compound & functional & calculated band gap [eV] & experimental value \\
\hline
cubic gallium(III) nitride & GW (G0W0 from PBEsol) & 2.62 & band gap = 3.27 eV (zincblende, direct) \\